{"compound": "H-containing amorphous SiBCN (8 at.% H, simulated as Si28B24N54C8H10)", "system": "reaction Si-N + HBr → Si-Br + H-N of one molecule with one Si-N bond, cleavage of one 1.78 Å bond selected for a low-lying TS, attacked Si coordinated to 3 N and 1 C, departing N to 3 Si at 107° and 119° relative to the cleaved bond", "method": "PBE0-D3(BJ) on r2SCAN+rVV10 geometries", "remark": "the same calculation in r2SCAN+rVV10 missed its lab check on reaction energies; the glass is a bond-switching model; other bonds change too; this glass's gap and easiest reactions may be those of defects; the molecule splits at another bond first; the attacked bond doesn't fully break", "ΔrE relative to the infinitely separated molecule and glass, negative if exoergic [eV]": -0.88}
{"compound": "clean GaP(110)", "system": "etch step SOCl2(g) → Cl (on 1 Ga) + SOCl (on 1 P) (SOCl2 breaking its S-Cl bond), 1.25 nm^2 surface supercell", "method": "transition-state theory on HSE06-D3(BJ)//r2SCAN+rVV10", "remark": "not checked against measurements", "log10 of the rate in s⁻¹ at which a free site reacts over the barrier with the gas at 1 Torr, 600 °C": 4.5, "log10 of the unimolecular rate constant in s⁻¹ at 25 °C, adsorbed state to transition state": 9.7, "log10 of the unimolecular rate constant in s⁻¹ at 250 °C, adsorbed state to transition state": 10.9, "log10 of the unimolecular rate constant in s⁻¹ at 600 °C, adsorbed state to transition state": 11.6}
{"compound": "reaction Ru(Me-amd)2(CO)2* → Ru(CH3NC(CH3)NCH2)(Me-amd)(CO)2* + H* on Ru(0001) precovered with 7.5 O per nm²", "system": "1.59 nm² cell, Me-amd: N,N'-dimethylacetamidinate", "method": "harmonic transition-state theory on RPBE//rev-vdW-DF2", "remark": "may be too fast, as any rise to the separated fragments isn't counted", "log10 of the unblocked reaction probability per gas-surface encounter at 300 °C (no blocking by the layer)": -25.5}
{"compound": "In at the coincidence interface of Cu(111) with Al-terminated wurtzite AlN(0001)", "system": "one solute atom per 0.72 nm², matched at 13:9 surface cells, rotated by 13.9°, AlN strained by -2.2% and -2.2%", "method": "RPBE", "remark": "the same calculation in r2SCAN missed its lab check; an idealized interface, with no sites tried inside the AlN; the conductor would break within itself first", "ΔW_sep per solute atom (Rice-Wang), solute on the Cu fracture surface, negative for embrittlement [eV]": -0.78}
{"compound": "reaction H2* → 2 H* on Rh(111) precovered with 1.9 hfac per nm²", "system": "1.57 nm² cell, hfac: hexafluoroacetylacetonate", "method": "rev-vdW-DF2", "remark": "this method missed its lab check on clean surfaces' barriers", "activation energy (Ea) relative to the adsorbed reactant state [eV]": 0.04, "reverse activation barrier from the separately adsorbed products [eV]": 0.51, "TS energy vs. gas-phase reactant [eV]": -0.40}
{"compound": "rutile O2Sn", "system": "Si substituting for Sn (Si(Sn)), net magnetization 1 μB (q = +1), 0 μB (q = 0)", "method": "HSE06 + one-dimensional multiphonon theory", "remark": "the carrier changes its orbital on the way; from an extrapolated curve; such values missed their lab check badly, and real capture can be far faster", "hole capture cross-section σp at room temperature via direct multiphonon emission, defect charge q = 0 before capture [cm²]": 2.7e-15, "hole capture cross-section σp at 150 K via direct multiphonon emission, defect charge q = 0 before capture [cm²]": 9.1e-16, "hole capture cross-section σp at 450 K via direct multiphonon emission, defect charge q = 0 before capture [cm²]": 4.8e-15, "direct multiphonon hole capture coefficient at room temperature for the defect in charge state 0 [cm³/s]": 2.7e-08, "activation energy of the hole capture cross section near 300 K for charge state 0 [eV]": 0.04}
{"compound": "4H-CSi", "space_group": "P63mc", "system": "Ga-vacancy pair (Ga(Si)–Vac(Si)), Si(h)–Si(h) pair, M = 1 μB (q = 0), M = 2 μB (q = -1), metastable at q = -1", "method": "r2SCAN + one-dimensional multiphonon theory with HSE06 coupling", "remark": "the same atoms are lower as another defect; may be a broken-symmetry spin state; the spin is unsure; the pair isn't bound at some charges; other routes probably dominate; such values missed their lab check badly, and real capture can be far faster", "hole capture cross-section σp at room temperature via direct multiphonon emission, defect charge q = -1 before capture [cm²]": 2.6e-14}
{"compound": "unsupported 6-cation-layer HfO2 (-111) slab cleaved from the monoclinic P21/c phase", "system": "1 Hf of the second cation layer replaced by Mg, with 1 O vacancy, per 44 Å² cell, no adsorbates", "method": "r2SCAN+rVV10", "remark": "not checked against measurements; includes a move of the O vacancy to the surface; the k-mesh can miss a band edge", "ionization energy of the surface near the dopants [eV]": 6.09, "electron affinity χ on the dopant side [eV]": 2.05, "electron affinity Eea of the film face away from the dopants [eV]": 2.81}
{"compound": "α-cristobalite SiO2(101) with 4.9 single silanols per nm²", "system": "band of the O-H stretch of OH bonded to Si (one mode per cell) at the reacting site before the step Y-O-H* + HfCl4 → Y-O-HfCl3* + HCl (earlier: YCp3 binds at O-H and loses Cp as CpH, then H2O replaces the grafted group's Cp with OH, releasing CpH (twice)), 1.6 nm² cell", "method": "DFT (PBEsol)", "remark": "not checked against measurements; one OH had gained or lost an atom beforehand, which the equation doesn't show", "integrated IR absorption intensity per cell, polarised along the surface normal [km/mol]": 5.3}
{"compound": "fluorinated monoclinic HfO2(001), with 7.6 bridging F per nm²", "system": "C atom (bonded to 3 H and C; one of 2 alike) of intact adsorbed Ru(EtCp)2, coverage 0.95 per nm²", "method": "PBEsol ΔSCF on r2SCAN+rVV10 geometries", "remark": "not checked against measurements; one of several forms of this termination; the surface is metastable, as it has a lower form", "core-level C 1s binding-energy shift (relative to C bonded to 3 H and C in gaseous Ru(EtCp)2) [eV]": -0.42}
{"compound": "the reaction Ta(CH3)2(NH)* → Ta(CH3)2* + NH* on N-terminated ε-TaN(10-11)", "method": "rev-vdW-DF2", "remark": "this method missed its lab check; the saddle has no imaginary mode on a rigid slab", "activation energy (Ea) relative to the adsorbed reactant state [eV]": 0.96}
{"compound": "hexagonal BN", "system": "Si-vacancy pair (Si(B)–Vac(N)), at the measured lattice, charge +1, spin 1/2, about C2 symmetry, nucleus: N with 3 B at 1.42 to 1.47 Å, 1.42 Å from the atom with the most spin, mean of 2 alike", "method": "r2SCAN on HSE06 geometries", "¹⁴N nuclear quadrupole coupling constant [MHz]": -0.51, "N↑ − N↓ in the atom's Voronoi cell [electrons]": 0.005}
{"compound": "bimolecular gas-phase exchange MoH2(O)Cl2 + SiH4 → MoH3(O)Cl + SiH3Cl", "method": "ωB97X-D3(BJ)", "ΔrS(298 K, 1 bar) [J/(mol K)]": 15.5, "ZPE contribution to the enthalpy of reaction [kJ/mol]": 2.0}
{"compound": "an adatom of As on free-standing monolayer 2H-WSe2", "method": "r2SCAN+rVV10", "remark": "the same atoms are lower as another defect; not checked against measurements", "E^f[X^0] with μ_As fixed at bulk elemental As [eV]": 2.86}
{"compound": "HfO2 (Pbcn, SG 60) with lanthanum at 6.25% of cation sites, charge neutrality being kept by oxygen vacancies at 1.56% of oxygen sites", "system": "in-plane cell vectors of the polar phase's (111) plane scaled by +1% biaxial strain, own orientation of lowest energy, one special quasi-random Hf30La2O63 cell", "method": "r2SCAN+rVV10", "mean atomic charge of La from Bader analysis [e]": 2.16, "mean atomic charge of Hf from Bader analysis [e]": 2.73, "mean atomic charge of O from Bader analysis [e]": -1.37}
{"compound": "hydroxylated monoclinic ZrO2(-111) slab carrying 4.5 bridging OH groups per square nanometer", "system": "band of the bend of OH bonded to two Zr (the higher in wavenumber of 2 such; one mode per cell) at the reacting site before the step O-H* + O-HfCl3* → (O)2HfCl2* + HCl (earlier: HfCl4 binds at O-H and loses Cl as HCl), supercell cross-section 1.3 nm²", "method": "rev-vdW-DF2", "remark": "such values missed their lab check in r2SCAN+rVV10", "harmonic vibrational wavenumber ν̃ [cm^-1]": 792}
{"compound": "monoclinic Ga2O3", "system": "Co substituting for Ga (Co(Ga)), 6-fold O-coordinated Ga site, mean distance 2.00 Å, total magnetic moment 1 μB for q = +1 and 0 μB for q = 0", "method": "HSE06 hybrid DFT", "remark": "the spin is unsure; such barriers missed their lab check, and real ones can be far lower", "electron capture barrier Eb (classical, CCD, initial charge state q = +1) [eV]": 2.14, "nonradiative electron capture barrier in the Marcus approximation, charge state +1 before capture [eV]": 2.35}
{"compound": "N5Ta4", "space_group": "I4/m", "system": "B hopping between interstitial positions", "method": "r2SCAN+rVV10 on rescaled r2SCAN geometries", "remark": "not checked against measurements; one hop wasn't confirmed by a DFT saddle, so a barrier may be higher; a lower path may have been missed", "diffusion barrier along [001] without ZPE correction [eV]": 2.31, "Em along [001] (incl. r2SCAN ZPE) [eV]": 2.30}
{"compound": "hydrogen interstitial (H_i) in a-In-Sn-Zn-O with In:Sn:Zn = 1:1:1", "system": "charge state -1, OH group bound to Zn (1.98 Å) and In (2.09 Å) through O, H···O distance to the next O 2.72 Å", "method": "r2SCAN meta-GGA", "remark": "a learned potential made the glass; this method's wavenumbers just missed their lab check", "O-H stretching mode frequency (harmonic) [cm^-1]": 3223, "oxygen–hydrogen bond length [Å]": 0.986, "Bader charge on H [e]": 0.49}
{"compound": "amorphous gallium-zinc oxide (5:1 Ga:Zn)", "system": "H atom (of a hydroxyl; nearest O at 0.994 and 1.62 Å; its O has Ga at 1.87 Å (which has 5 O), Ga at 1.94 Å (5 O)) at interstitial H (charge +1; as a hydroxyl; nearest metals Ga at 2.4 Å, Ga at 2.4 Å, Ga at 2.6 Å, Zn at 2.7 Å and Zn at 3.1 Å)", "method": "LAK on r2SCAN geometries", "remark": "such values missed their lab check, which had only other elements; a learned potential made the glass", "²H NMR quadrupolar coupling parameter C_Q [MHz]": 0.198, "asymmetry parameter η of the electric field gradient tensor": 0.17}
{"compound": "amorphous indium-gallium oxide (1:5 In:Ga)", "system": "O atom (bonded to 3 Ga; 2.53 Å from the defect) at an O vacancy holding one H (charge -1; as H on metal; the missing O was bonded to 3 Ga; nearest metals Ga at 1.4 Å, Ga at 1.9 Å, Ga at 2.0 Å, Ga at 3.2 Å and Ga at 3.5 Å)", "method": "LAK on r2SCAN geometries", "remark": "such values missed their lab check; a learned potential made the glass; metals trap two of the electrons, and in HSE06 such forms are almost never as stable as charge +1", "C_Q (e²qQ/h) of ¹⁷O [MHz]": 3.38}
{"compound": "otherwise clean Ge(001)-2×1", "system": "reaction SiH2Cl* → SiH2* + Cl* (decomposition of an adsorbed fragment; the group's Cl moves to a surface Ge atom that is bonded to its site, and its Si atom bonds to a surface Ge atom that is bonded to its site) at neighbouring atoms of two dimers in one row (Ge-SiH2Cl and Ge-Cl), 2.56 nm² cell", "method": "r2SCAN+rVV10", "remark": "this method missed its lab check on barriers; the reference surface relaxed to a lower form", "activation energy barrier (Ea) [eV]": 0.77}
{"compound": "Hf2Si2O5N2 glass", "system": "reaction Hf-O + HCl → Hf-Cl + H-O of one molecule with one Hf-O bond, single typical site: bond length 1.97 Å, Hf under attack with 4 O and 2 N neighbors, departing O with 2 Hf neighbors and a bond angle of 132°", "method": "PBE0-D3(BJ) on r2SCAN+rVV10 geometries", "remark": "the same calculation in r2SCAN+rVV10 missed its lab check on reaction energies; a learned potential made the glass; other bonds change too; the search is unsure in glasses with a metal; the molecule falls apart with no barrier; the attacked bond doesn't fully break", "ΔrE relative to the infinitely separated molecule and glass, negative if exoergic [eV]": 0.25}
{"compound": "hydroxylated h-La2O3(0001) with 10.0 OH nm⁻²", "system": "C atom (in C6H16N2Zr; bonded to 2 H, N and C; one of 2 alike) of the adsorbed product of the step O-H* + O-Zr(NEtMe)3* → (O)2Zr(NEtMe)2* + HNEtMe (earlier: Zr(NEtMe)4 binds at O-H and loses NEtMe as HNEtMe), coverage 0.83 × 10¹⁴ cm⁻²", "method": "PBEsol ΔSCF on r2SCAN+rVV10 geometries", "remark": "its lab check passed, but had no case like this; one of several forms of this termination; the surface is metastable, as it has a lower form; the product may have lower forms; a little less sure, as it converged slowly", "C 1s BE (vs. E_vac of the adsorbate-free surface, one-point calibration to experiment) [eV]": 289.10}
{"compound": "elementary step CH3CH2I* → CH2CH2I* + H* on Mo(110) precovered with 2.3 cyclopentadienyl groups per nm²", "system": "cell cross-section 1.75 nm^2", "method": "harmonic transition-state theory on rev-vdW-DF2", "remark": "this method missed its lab check on clean surfaces' barriers; any barrier to entering the layer is left out; the saddle is mainly another motion than the bond's breaking; further bonds break past the saddle", "log10 of the unblocked reaction probability per gas-surface encounter at 300 °C (no blocking by the layer)": 0.0}
{"compound": "NH2/NH-terminated β-Si3N4(0001) (6.0 NH2 nm⁻², 6.0 NH nm⁻²)", "system": "band of the scissor of NH2 bonded to Si (3 modes per cell) at the reacting site after the step N-H* + HfBr4 → N-HfBr3* + HBr, supercell cross-section 1.5 nm²", "method": "r2SCAN+rVV10", "remark": "not checked against measurements; the product may have lower forms", "integrated IR absorption intensity per cell, polarised along the surface normal [km/mol]": 57}
{"compound": "interstitial H near the HfO2/GaAs(110) interface", "system": "0.2 Å into the GaAs from interface 2, the lower (110) face of GaAs against HfO2, bonded to 1 O at charge +1, bonded to 2 Hf at charge -1", "method": "TASK", "remark": "one site in one model; its depth differs with its charge; the same calculation in HSE06 missed its lab check", "defect effective U parameter centered on charge state 0 [eV]": -1.66}
{"compound": "interstitial F in amorphous In-Ga-O with an In/Ga atomic ratio of 1/2", "system": "averaged across sites", "method": "HSE06 hybrid DFT", "remark": "a learned potential made the glass; not checked against measurements; a lower hop is often missed; one hop doesn't show how mobile it is", "lowest barrier to a single site-to-site hop of F, q = -1 [eV]": 1.08}
{"compound": "amorphous gallium-zinc oxide (2:1 Ga:Zn)", "system": "O atom (bonded to 1 Ga and 2 Zn; 3.78 Å from the defect) at interstitial H (charge -1; as a hydroxyl; nearest metals Ga at 2.4 Å, Zn at 2.4 Å, Zn at 2.5 Å, Ga at 3.0 Å and Ga at 3.4 Å)", "method": "r2SCAN meta-GGA", "remark": "not checked against measurements; a learned potential made the glass; metals trap two of the electrons; includes a lasting rearrangement of the glass; without the cell's charged background, about 0.2 eV higher per unit of positive charge; with the core hole its sign may differ", "initial-state O 1s core-level binding energy shift relative to the O average in the defect-free film [eV]": -0.06, "O 1s BE shift (initial state only, same atom, defective minus pristine) [eV]": 0.06}
{"compound": "Si2Ti", "space_group": "Cmcm", "system": "unsupported (110) film with a thickness of 1.82 nm, made, 32 atomic planes, both surfaces truncated at the Si plane 0.40 Å above the next Si plane", "method": "r2SCAN meta-GGA", "optimized spacing between layers 1 and 2, counted from the top surface [Å]": 0.299, "optimized spacing between layers 2 and 3, counted from the top surface [Å]": 0.779, "optimized spacing between layers 3 and 4, counted from the top surface [Å]": 0.491}
{"compound": "the reaction CH2N* → CH2* + N* on Pt(111)", "method": "harmonic transition-state theory on RPBE//rev-vdW-DF2", "log₁₀ of the forward rate constant kf (s⁻¹) at 200 °C": -4.2, "log₁₀ of the forward rate constant kf (s⁻¹) at 300 °C": -1.1, "log₁₀ of the forward rate constant kf (s⁻¹) at 400 °C": 1.0, "log10 of the reverse rate constant in s⁻¹ at 300 °C, per site at unit coverages": 0.3}
{"compound": "In2O3 in the amorphous phase", "system": "In atom (bonded to 6 O; 2.58 Å from the defect) at two interstitial H from a split H2 (charge 0; as one H on metal and a hydroxyl; the metals nearest to either H are In at 1.9 Å, In at 2.1 Å, In at 2.6 Å, In at 2.6 Å and In at 3.1 Å)", "method": "LAK on r2SCAN geometries", "remark": "such values missed their lab check, which had only other elements; a learned potential made the glass; includes a lasting rearrangement of the glass", "C_Q(¹¹⁵In) [MHz]": -144}